First-principles data

compound & symmetry & system & theory & remark & result \\
\hline
B4 zinc oxide & - & substitutional P impurity at the O site (P_O), spin magnetic moments of 0 and 1 μB in charge states +3 and +2, respectively, metastable in charge state +3 & HSE06 & the same atoms are lower as another defect; a lower electronic state was found; it has rearranged away from the named sites; one charge is never the lowest (negative U); one vibration describes it poorly; from an extrapolated curve; such barriers missed their lab check, and real ones can be far lower & classical capture barrier from the configuration-coordinate curves (electron capture at charge +3) 0.96 eV; Marcus capture barrier (electron capture at charge +3) 0.30 eV; Marcus capture barrier (hole capture at charge +2) 0.00 eV \\
rutile (titanium dioxide) & - & substitutional Tc impurity at the Ti site (Tc_Ti), spin-polarized, total moment 1 μB at charge state +2 and 2 μB at charge state +1 & HISS & depends on the cell's size; from an extrapolated curve; such barriers missed their lab check, and real ones can be far lower & classical capture barrier from the configuration-coordinate curves (electron capture at charge +2) 0.72 eV \\
zincblende indium phosphide & F-43m & substitutional Tc impurity at the In site (Tc_In), spin-polarized, total moment 1 μB at charge state +1 and 0 μB at charge state 0 & HSE06 & from an extrapolated curve; such barriers missed their lab check, and real ones can be far lower & classical capture barrier from the configuration-coordinate curves (hole capture at charge 0) 0.24 eV \\
antiferrodistortive STO & - & substitutional Os impurity at the Ti site (Os_Ti), spin-polarized, total moment 1 μB at charge state +3 and 2 μB at charge state +2 & HISS & depends on the cell's size; may include a distortion of the host itself; from an extrapolated curve; such barriers missed their lab check, and real ones can be far lower & classical capture barrier from the configuration-coordinate curves (electron capture at charge +3) 1.02 eV; classical capture barrier from the configuration-coordinate curves (hole capture at charge +2) 0.02 eV \\
4H-SiC & P63mc & O on C's site next to interstitial H, on the quasi-cubic site of C, net spin 1 μB at charge 0 and 0 μB at charge -1, in a metastable form at charge 0 & r²SCAN & one vibration describes it poorly; one charge would lose its carrier to a band; such barriers missed their lab check, and real ones can be far lower & classical capture barrier from the configuration-coordinate curves (electron capture at charge 0) 0.67 eV \\
A-lanthana & - & substitutional Sr impurity at the La site (Sr_La), spin-polarized, total moment 1 μB at charge state 0 and 0 μB at charge state -1 & HISS & the same atoms are lower as another defect; the host also self-traps holes; such barriers missed their lab check, and real ones can be far lower & classical capture barrier from the configuration-coordinate curves (hole capture at charge -1) 0.00 eV; Marcus capture barrier (hole capture at charge -1) 0.00 eV \\
ordered Hf₀.₅Zr₀.₅O₂ & Pc & substitutional C impurity at the O site (C_O), 2Hf+2Zr-coordinated O site (mean 2.19 Å), net spin polarization 1 μB in the +5 charge state and 0 μB in the +4 charge state & HISS & it has rearranged away from the named sites; one charge is never the lowest (negative U); an unsure charge correction; a lower structure may be missing; such barriers missed their lab check, and real ones can be far lower & classical capture barrier from the configuration-coordinate curves (electron capture at charge +5) 1.28 eV; Marcus capture barrier (electron capture at charge +5) 0.92 eV \\
monoclinic gallium(III) oxide & - & N-vacancy pair (N_O–Vac_Ga), Ga site with 4 O neighbours at a mean 1.84 Å and O site with 3 Ga neighbours at a mean 1.87 Å, magnetic moment 2 μ_B at q = 0 and 1 μ_B at q = -1 & DD-r2SCAN & one charge is never the lowest (negative U); the host also self-traps holes; from an extrapolated curve; such barriers missed their lab check, and real ones can be far lower & classical capture barrier from the configuration-coordinate curves (hole capture at charge -1) 0.98 eV \\
wurtzite gallium nitride & P6₃mc & P-Ga pair (P_N–Gaᵢ), spin magnetic moments of 0 and 1 μB in charge states +3 and +2, respectively, metastable in charge state +3 & HSE06 & one charge is never the lowest (negative U); from an extrapolated curve; such barriers missed their lab check, and real ones can be far lower & classical capture barrier from the configuration-coordinate curves (electron capture at charge +3) 0.30 eV \\
α-quartz silica & P3₂21 & interstitial B atom (Bᵢ), spin magnetic moments of 0 and 1 μB in charge states +1 and 0, respectively, metastable in charge state 0 & r²SCAN & one charge is never the lowest (negative U); from an extrapolated curve; such barriers missed their lab check, and real ones can be far lower & classical capture barrier from the configuration-coordinate curves (electron capture at charge +1) 0.09 eV; Marcus capture barrier (electron capture at charge +1) 0.09 eV; Marcus capture barrier (hole capture at charge 0) 2.39 eV \\
diamond cubic silicon & - & In-O pair (In_Si–Oᵢ), spin-polarized, total moment 1 μB at charge state 0 and 0 μB at charge state -1 & HISS & the pair isn't bound at some charges; one vibration describes it poorly; from an extrapolated curve; such barriers missed their lab check, and real ones can be far lower & classical capture barrier from the configuration-coordinate curves (hole capture at charge -1) 0.07 eV \\
alpha-aluminum oxide & - & substitutional Ta impurity at the Al site (Ta_Al), spin magnetic moments of 1 and 0 μB in charge states -3 and -4, respectively, metastable in charge state -3 & HSE06 & one charge is never the lowest (negative U); an unsure charge correction; such barriers missed their lab check, and real ones can be far lower & classical capture barrier from the configuration-coordinate curves (electron capture at charge -3) 0.00 eV; Marcus capture barrier (electron capture at charge -3) 0.00 eV \\